Computed values

| Formula | Case | Method | Remark | Core-level Co 2p3/2 binding energy (from the Fermi level, calibrated to one measured line) [eV] |
|---|---|---|---|---|
| CoSi₂(111) (bare, Si-Co-Si termination) | surface Co atom (bonded to 7 Si, and to Ti of the adsorbate; 0.6 Å below the adsorbate-free surface's top heavy atom) beside intact adsorbed Ti(NMe2)4, adsorption density 0.91 nm⁻² | PBEsol ΔSCF on r²SCAN+rVV10 geometries | its lab check passed, but had no case like this; its calibration, in a metal, may not carry over | 778.41 |
| clean Co(0001) | surface Co atom (bonded to 9 Co, and to Si and Cl of the adsorbate; 0.1 Å above the adsorbate-free surface's top heavy atom) beside reacted SiHCl3 (split into Cl2Si (on Co), H (on Co) and Cl (on Co)), adsorption density 1.19 nm⁻² | PBEsol ΔSCF on r²SCAN+rVV10 geometries | its lab check passed, but had no case like this; its calibration, in a metal, may not carry over; other products may be lower; about the mean of a spin-split line | 778.18 |